First-principles data

When CdTe2Zn [#115] is calculated with PBEsol (remark: doubtful: it includes the strain energy of another functional's geometry), the CdTe–ZnTe mixing energy (F-43m endmembers as reference) is 10.71 meV/atom. We ran LDA (VWN) on Zn3CdTe4 [P-43m] (remark: doubtful: it includes the strain energy of another functional's geometry) and found that its CdTe–ZnTe mixing energy (F-43m endmembers as reference) is 9.802 meV/atom.